Calculated properties

1. aluminium nitride (AlN), Bi incorporated on the Al sublattice: hybrid DFT (HSE06) (remark: spin-orbit coupling matters here, and is left out; the host's gap may be too narrow) charge-state transition level (+/2+) referenced to the VBM 1.95 eV, charge-state transition level (+/2+) under the CBM 3.65 eV, charge-state transition level (0/+) referenced to the VBM 2.62 eV, charge-state transition level (0/+) under the CBM 2.98 eV
2. N substitutional at the W site of freestanding single-layer WSi2N4: r2SCAN+rVV10 (remark: such values missed their lab check) charge-state transition level (2-/-) referenced to the VBM 2.28 eV, charge-state transition level (2-/-) under the CBM -0.03 eV, (-1/-2) charge transition level relative to the vacuum level -2.94 eV
3. CuAu-I Ga0.5Al0.5As, zinc interstitial defect (Zn_i), ordered phase of the alloy: hybrid DFT (HSE06) (remark: a lower state may be missing; a charge may not be stable; this method missed its lab check) charge-state transition level (+/2+) referenced to the VBM 1.09 eV, charge-state transition level (+/2+) under the CBM 0.75 eV, charge-state transition level (0/+) referenced to the VBM 1.28 eV, charge-state transition level (0/+) under the CBM 0.56 eV
4. amorphous indium zinc oxide (In:Zn = 1:1 in atomic ratio) with interstitial oxygen, at a site where it rests at charge 0 as a peroxide ion, with O bonded to Zn at 1.94 Å, In at 2.22 Å, Zn at 2.38 Å, and O bonded to Zn at 1.95 Å, In at 2.28 Å, Zn at 2.47 Å: DFT (r2SCAN) (remark: a learned potential made the glass; not checked against measurements, and a related check on crystals missed; one site in one model) charge-state transition level (2-/0) referenced to the VBM 0.50 eV